Compound  Space group  Case  Method  Remark  Result
Ta  Im3̄m, cubic  Fe replacing Ta at the peak of the γ-surface path for a 1/2[11̄1] displacement on (110)  DFT-r2SCAN  not checked against measurements  segregation energy (on the site nearest the fault plane, negative if bound) -0.022 eV; change in the fault energy per 1% of sites (estimated for a dilute random solution) 1.3 mJ/m²
germanium replacing one silicon atom in the outermost layer of the (0001) surface of Ti₅Si₃ terminated by silicon and titanium  -  -  rev-vdW-DF2  this method missed its lab check on pure metals; reference state: run without spin, though it may be magnetic  segregation energy (from the like site 5.1 Å deep, negative if this site is favored) -0.38 eV
Al-terminated NiAl(100) slab with one W atom substituted for Al in its uppermost atomic plane  -  -  rev-vdW-DF2  this method missed its lab check on pure metals  segregation energy (from the like site 5.7 Å deep, negative if this site is favored) 0.22 eV
C  Fd3̄m, cubic  hydrogen interstitial at an intrinsic-type stacking fault with (111) fault plane, defect charge of +1  PBEsol on rescaled r2SCAN geometries (VASP)  not checked against measurements; a relaxation didn't converge  segregation energy (on the lowest site in the fault, negative if bound) -0.185 eV
single Nb-for-Si substitution 0.6 Å beneath the terminating Ni layer of δ-Ni₂Si(100)  -  lattice constants ordered b < a < c  rev-vdW-DF2  this method missed its lab check on pure metals; reference state: metastable, as a structure with a displaced host atom lies lower  segregation energy (from the like site 3.5 Å deep, negative if this site is favored) -0.01 eV
InP  F4̄3m, cubic  interstitial He atom at a coherent twin interface on the (111) plane, twinned by rotation, not reflection, net charge 0  r2SCAN (VASP)  not checked against measurements  segregation energy (on the lowest site in the fault, negative if bound) -0.171 eV
SiC  F4̄3m, cubic  S_Si at the (111) intrinsic stacking fault, defect charge of 0  r2SCAN (VASP)  not checked against measurements; a lower structure may be missing  segregation energy (on the site nearest the fault plane, negative if bound) 0.060 eV; segregation energy (on the lowest site near the fault, negative if bound) 0.028 eV; change in the fault energy per 1% of sites (of the Si sites, estimated for a dilute random solution) 6.1 mJ/m²
single Ru-for-Si substitution 2.1 Å under the terminating Sc plane of ScSi(010)  -  b > a > c  rev-vdW-DF2  this method missed its lab check on pure metals; run without spin, though it may be magnetic; reference state: run without spin, though it may be magnetic  segregation energy (from the like site 5.4 Å deep, negative if this site is favored) -0.18 eV